Simulation summary

formula, symmetry, case, theory, remark, result
gaseous W(CO)2(NO), -, name: dicarbonyl(nitrosyl)tungsten, ωB97M-V//ωB97X-D3(BJ), not checked against measurements; a ground state's spin is unsure; spin-contaminated, adiabatic electron affinity (EA_a) 1.83 eV; vertical electron detachment energy of the anion 2.21 eV
gaseous CHBr3, -, name: tribromomethane, PBE0-D3(BJ)//ωB97X-D3(BJ), not checked against measurements, adiabatic ionization energy (rearranged cation) 9.93 eV; adiabatic electron affinity (EA_a) 1.17 eV; vertical electron detachment energy of the anion 2.77 eV
gaseous CoF(CO), -, name: carbonylfluorocobalt, ωB97M-V//ωB97X-D3(BJ), not checked against measurements; the double hybrid and the other functionals disagree; spin-contaminated, E(neutral) − E(anion) with both at the neutral equilibrium geometry 1.20 eV; vertical electron detachment energy of the anion 1.69 eV
the reaction MoF6* → MoF5* + F* on Mo(321) precovered with 10.8 H per nm², -, 1.11 nm² cell, harmonic transition-state theory on optB88-vdW//rev-vdW-DF2, "the same calculation in rev-vdW-DF2 missed its lab check on clean surfaces' barriers; may be too fast, as any rise to the separated fragments isn't counted; further bonds break past the saddle", "common logarithm of the reaction probability per surface collision from the gas phase at 300 °C, layer blocking not included 0.0"
Bi2 S6 Ta3, P63/mcm, r2SCAN lattice parameters and atomic positions, LAK, -, areal ballistic conductance for transport normal to the (0001) plane 0.139 ×10¹⁵ S/m²; areal ballistic conductance for transport normal to the (10-10) plane 0.220 ×10¹⁵ S/m²; areal ballistic conductance for transport normal to the (11-20) plane 0.223 ×10¹⁵ S/m²; areal ballistic conductance for transport normal to the (10-11) plane 0.226 ×10¹⁵ S/m²
dissociative ionization of gaseous RuI(CO) to RuI⁺ + CO + 2e⁻ by electron impact, -, -, B2GP-PLYP-D3(BJ)//ωB97X-D3(BJ), not checked against measurements; a ground state's spin is unsure, reaction threshold energy from thermochemistry at 0 K 9.73 eV
α-quartz SiO2, P3221, "C on O's site next to Ge on Si's site, charge -1, spin 1/2, about C1 symmetry, nucleus: O with 2 Si at 1.61 to 1.62 Å, 3.53 Å from the atom with the most spin", r2SCAN on HSE06 geometries, in a test radical the isotropic part was over 25% off the all-electron value, isotropic hyperfine interaction with the oxygen-17 nucleus -3.79 MHz; A_dip(¹⁷O) (A∥ = A_iso + 2A_dip) -0.82 MHz
surface step CHCHCHCHC* + O* → CCHCHCHC* + OH* on the (111) face of iridium, -, -, optB88-vdW//rev-vdW-DF2, not checked against measurements, "reaction energy relative to isolated adsorbed species, without coadsorbate interactions 0.05 eV"
"near-interface regular Zn–O bond, a-Al2O3 on a-InGaZn4O7", -, "0.2 Å into the amorphous Al2O3 from interface 1, total charge 0, reaction: among the atoms of Zn-O + HF, a step that breaks Zn-O, O-H, O-Al, Al-O, Al-O, Al-O, Al-O and F-H and forms Ga-O, O-Al, O-Al, O-Al, Al-O, Al-F, Al-O, Al-O, Al-O, Al-F, Al-O and O-H", HSE, "one path at one site in one model; a more direct path may be much lower; an end point may not be fully relaxed; may include a change elsewhere in the stack; more than one step, with one saddle converged; not checked against measurements", "TS energy referenced to the separated reactants, neutral site and gas-phase HF 0.77 eV"
gaseous Mo(NtBu)2Me⁺, -, "singlet, cation of: bis(tert-butylimido)(methyl)molybdenum", ωB97X-D3(BJ), -, ZPVE 7.951 eV
the gas-phase reaction Zn(NHMe)2 → Zn(NHMe) + NHMe, -, -, PBE0-D3(BJ), -, "Zn-N bond distance to the departing ligand in the reactant complex 1.788 Å; total Wiberg-Mayer bond index to the leaving ligand 0.56; relaxed force constant of the cleaved bond, before cleavage 320 N/m; Q_Bader(L), L = leaving ligand, reactant geometry -0.53 e; electronic dissociation energy to unrelaxed fragments 324 kJ/mol"
gas-phase reaction Bi(NHMe)3 → BiH(NHMe)2 + HN=CH2, -, -, transition-state theory on CCSD(T)//PBE0-D3(BJ), not checked against measurements, lg(k∞/s⁻¹) at T = 200 °C -7.5; lg(k∞/s⁻¹) at T = 300 °C -3.9; lg(k∞/s⁻¹) at T = 400 °C -1.4